At the DFT (PBEsol) level, Nb5Ge3 in I4/mcm (at 5 GPa) shows an average volume per atom of 16 Å3/atom. According to DFT (PBEsol), MoP₂ in Cmc2₁ has an average volume per atom of 14 Å3/atom. At the DFT (PBEsol) level, Hg₂SiS₄ in I-42m shows an average volume per atom of 24 Å3/atom. According to EAM (force field), MoW7 in P4/mmm has an average volume per atom of 16 Å3/atom. According to DFT (r2SCAN), La4PdPt3Si4 in C2 has an average volume per atom of 22 Å3/atom. At the DFT (PBEsol) level, PbCdSn₂Se₄ in P2/m shows an average volume per atom of 26 Å3/atom. According to rVV10, C8H4As2 in P21/c has an average volume per atom of 15 Å3/atom. According to DFT (PBEsol), La₃In₂Ga in P-3m1 (biaxially strained by +0.8% in the (11-20) plane) has an average volume per atom of 29 Å3/atom.